First-principles data

tetragonal zirconium trialuminide (Al3Zr) (#139), freestanding 3.66 nm (001) film, D0₂₃ structure, 25 atomic layers, Al-terminated on both faces with the cut 2.14 Å above the next Al/Zr layer, 300 K, current along [010], projected onto atomic spheres
functional: r2SCAN meta-GGA
share of the ballistic conductance (layer 13 from the top, Al): 1.9 %

cubic PtAl (#198), freestanding 1.22 nm (100) film, 10 atomic layers, mixed Al/Pt termination on both faces with the cut 0.92 Å above the next Al/Pt layer, ordered F adlayer of 4.2 atoms/nm² on the top face, 300 K, current along the less conductive in-plane <100> axis, projected onto atomic spheres
functional: r2SCAN meta-GGA
share of the ballistic conductance (layer 6 from the top, Al/Pt): 7.8 %
share of the ballistic conductance (layer 7 from the top, Al/Pt): 9.0 %
share of the ballistic conductance (layer 8 from the top, Al/Pt): 8.0 %
share of the ballistic conductance (layer 9 from the top, Al/Pt): 12.1 %
share of the ballistic conductance (layer 10 from the top, Al/Pt): 11.5 %

Os2Al3 (I4/mmm), free-standing 3.09 nm thick (101) film, 51 atomic layers, both faces Al-terminated and cut 0.59 Å above the next Al layer, 300 K, current along [010], by projection on atomic spheres
functional: r2SCAN meta-GGA
remark: magnetic here, unlike the bulk, perhaps spuriously; functionals differ widely on its moments
share of the ballistic conductance (layer 49 from the top, Os): 5.7 %
share of the ballistic conductance (layer 50 from the top, Al): 0.7 %
share of the ballistic conductance (layer 51 from the top, Al): 0.3 %

hexagonal molybdenum phosphide (MoP) (#187), freestanding 1.11 nm (0001) film, 7 atomic layers, Mo-terminated on both sides, ordered Cl adlayer of 5.5 atoms/nm² on the top surface, T = 300 K, transport along [11-20], projected onto atomic spheres
functional: r2SCAN meta-GGA
remark: the adsorbed atoms are so close that they probably repel and overlap
share of the ballistic conductance (on the adsorbed Cl): 1.2 %
share of the ballistic conductance (layer 1 from the top, Mo): 30.3 %
share of the ballistic conductance (layer 2 from the top, P): 0.9 %
share of the ballistic conductance (layer 3 from the top, Mo): 22.0 %
share of the ballistic conductance (layer 4 from the top, P): 0.9 %
share of the ballistic conductance (layer 5 from the top, Mo): 22.8 %

TiSi2 (Fddd), free-standing 1.24 nm thick (111) film, with a the shortest axis and c the longest, 20 atomic layers, both faces Si-terminated and cut 0.28 Å above the next Si layer, with 4.4 F atoms/nm² adsorbed in an ordered layer on the top face, 300 K, current along [1-10], by projection on atomic spheres
functional: r2SCAN meta-GGA
share of the ballistic conductance (on the adsorbed F): 0.5 %
share of the ballistic conductance (layer 1 from the top, Si): 1.7 %
share of the ballistic conductance (layer 2 from the top, Si): 3.4 %
share of the ballistic conductance (layer 3 from the top, Si): 3.8 %
share of the ballistic conductance (layer 4 from the top, Ti): 12.0 %
share of the ballistic conductance (layer 5 from the top, Ti): 11.3 %

trigonal Pt2Al3 (#164), freestanding 1.48 nm (01-12) film, 21-layer slab at 300 K, current in the [2-1-10] direction, from site projections within atomic spheres
functional: r2SCAN meta-GGA
share of the ballistic conductance (layer 7 from the top, Al): 0.9 %
share of the ballistic conductance (layer 8 from the top, Al/Pt): 11.3 %
share of the ballistic conductance (layer 9 from the top, Al): 0.8 %
share of the ballistic conductance (layer 10 from the top, Al): 0.8 %
share of the ballistic conductance (layer 11 from the top, Al/Pt): 10.5 %

hexagonal tantalum disilicide (TaSi2) (#180), freestanding 0.66 nm (0001) film, 3-layer slab at 300 K, current in the [11-20] direction, from site projections within atomic spheres
functional: r2SCAN meta-GGA
share of the ballistic conductance (layer 1 from the top, Ta/Si): 37.8 %
share of the ballistic conductance (layer 2 from the top, Ta/Si): 19.3 %
share of the ballistic conductance (layer 3 from the top, Ta/Si): 42.9 %

VSi2 (P6222), free-standing 1.48 nm thick (0001) film, 7 atomic layers, 300 K, current along [11-20], by projection on atomic spheres
functional: r2SCAN meta-GGA
remark: magnetic here, unlike the bulk, perhaps spuriously
share of the ballistic conductance (layer 1 from the top, V/Si): 13.5 %
share of the ballistic conductance (layer 2 from the top, V/Si): 16.2 %
share of the ballistic conductance (layer 3 from the top, V/Si): 16.7 %
share of the ballistic conductance (layer 4 from the top, V/Si): 15.3 %
share of the ballistic conductance (layer 5 from the top, V/Si): 16.4 %
share of the ballistic conductance (layer 6 from the top, V/Si): 11.4 %

orthorhombic hafnium disilicide (HfSi2) (#63), freestanding 0.55 nm (001) film, 3-layer slab at 300 K, current in the [100] direction, from site projections within atomic spheres
functional: r2SCAN meta-GGA
share of the ballistic conductance (layer 1 from the top, Hf/Si): 39.4 %
share of the ballistic conductance (layer 2 from the top, Hf/Si): 21.3 %

cubic ScAl (#221), free-standing [111] nanowire (d = 1.26 nm), 38 atoms/cell, cell formula Al19Sc19, 300 K, I ∥ wire axis, site-projected within atomic spheres
functional: r2SCAN meta-GGA
remark: partly reconstructed from the ideal cut; magnetic here, unlike the bulk, perhaps spuriously; functionals differ widely on its moments
share of the ballistic conductance (on the undercoordinated atoms): 68.0 %

trigonal Ni2Al3 (#164), free-standing [10-10] nanowire (d = 0.74 nm), 22 atoms/cell, cell formula Al14Ni8, 300 K, I ∥ wire axis, site-projected within atomic spheres
functional: r2SCAN meta-GGA
remark: partly reconstructed from the ideal cut; a lower structure may have been missed; gapped, so only thermal carriers conduct and the value is very unsure
share of the ballistic conductance (on the undercoordinated atoms): 80.0 %

hexagonal ruthenium metal (Ru) (#194), freestanding 0.68 nm (11-20) film, thickness: 5 atomic layers, top-side adsorbate: ordered O at 5 atoms/nm², temperature: 300 K, transport direction: [0001], partitioning: atomic-sphere projection
functional: r2SCAN meta-GGA
remark: magnetic here, unlike the bulk, perhaps spuriously; functionals differ widely on its moments
share of the ballistic conductance (on the adsorbed O): 1.2 %
share of the ballistic conductance (layer 1 from the top): 17.7 %
share of the ballistic conductance (layer 2 from the top): 18.5 %
share of the ballistic conductance (layer 3 from the top): 19.6 %
share of the ballistic conductance (layer 4 from the top): 20.2 %
share of the ballistic conductance (layer 5 from the top): 22.8 %

tetragonal niobium arsenide (NbAs) (#109), freestanding 1.13 nm (112) film, 10-atomic-layer slab with inequivalent surfaces, ordered N overlayer adsorbed on the Nb-terminated top at a coverage of 3.2 atoms nm⁻², current in the [1-10] direction at 300 K, from atomic-sphere projections
functional: r2SCAN meta-GGA
remark: magnetic here, unlike the bulk, perhaps spuriously; functionals differ widely on its moments; very sensitive to the Fermi level
share of the ballistic conductance (layer 6 from the top, As): 1.9 %
share of the ballistic conductance (layer 7 from the top, Nb): 12.0 %
share of the ballistic conductance (layer 8 from the top, As): 1.7 %
share of the ballistic conductance (layer 9 from the top, Nb): 26.8 %
share of the ballistic conductance (layer 10 from the top, As): 3.0 %

orthorhombic dinickel silicide (Ni2Si) (#62), free-standing [100] nanowire (d = 0.81 nm), 24 atoms/cell, cell formula Ni16Si8, 300 K, I ∥ wire axis, site-projected within atomic spheres
functional: r2SCAN meta-GGA
remark: partly reconstructed from the ideal cut; very sensitive to the Fermi level
share of the ballistic conductance (on the undercoordinated atoms): 80.0 %